NiCo₂Ge₂ (P6̄m2) was studied in DFT-r2SCAN (remark: not the ground state), where its electronic density of states near the Fermi level (within about 0.2 eV) equals 0.584 states/eV per atom, its spin polarisation of the electronic states near the Fermi level equals -34.15 % and its maximum local spin moment equals 1.360 μ_B.

Sc₃Zr (P4/mmm) was studied in r²SCAN+SOC, where its electronic density of states near the Fermi level (within about 0.2 eV) equals 1.477 states/eV per atom and its avg. Fermi velocity v_F equals 2.294 10⁵ m/s.

Sr₂PbGe₂ (Cmmm) was studied in DFT-r2SCAN, where its electronic density of states near the Fermi level (within about 0.2 eV) equals 0.354 states/eV per atom.

Within PBEsol+SOC, a (0001)-oriented slab of Fe₂Co₂Ge (ca. 12 Å thick, in the ordered crystal's own setting, outermost Fe sites occupied by Ni) is found to have an electronic density of states near the Fermi level (within about 0.2 eV) of 0.937 states/eV per atom, a maximum local spin moment of 2.388 μ_B and a maximum magnitude of the site-projected orbital moment of 0.066 μ_B.

Within LDA (VWN), the (101̄0) Ta₂Nb surface (P3̄m1) (d_slab = 4.0 Å) is found to have an electronic density of states near the Fermi level (within about 0.2 eV) of 1.694 states/eV per atom.

Within DFT-PBEsol, the (101̄0) Ca₃PtAl₃Sn₂ surface (P6̄2m) (d_slab = 6.3 Å) (remark: doubtful) is found to have an electronic density of states near the Fermi level (within about 0.2 eV) of 0.800 states/eV per atom.

the (001) LaIrIn₂ surface (Cmcm) (d_slab = 12.2 Å) was studied in DFT-r2SCAN, where its electronic density of states near the Fermi level (within about 0.2 eV) equals 0.593 states/eV per atom.

Within DFT-PBEsol, the (110) Rh₄CoNi₄ surface (I4/mmm) (d_slab = 10.8 Å) (remark: doubtful) is found to have an electronic density of states near the Fermi level (within about 0.2 eV) of 1.478 states/eV per atom and a maximum local spin moment of 1.929 μ_B.